Crystal & Symmetry & System & Theory & Remark & Result \\
\hline
NiPtCu8 & P4/m & +1.6% biaxial strain in the (001) plane, other dimensions held & PBEsol & - & softest optical mode frequency at q = 0 (negative if unstable) 108.4 cm-1 \\
HfScAg$_{8}$ & P4/m, No. 83 & - & MACE-MPA-0 (machine-learned potential) & - & softest optical mode frequency at q = 0 (negative if unstable) 81.46 cm-1 \\
Ni$_{6}$In$_{2}$N & Fm$\bar{3}$m, No. 225 & - & PBEsol & - & average volume per atom 11.7 Å³ per atom \\
K2ThAu2Te4 & C2/m & - & PBEsol & without LO-TO splitting & highest optical phonon frequency at Γ 155 cm-1 \\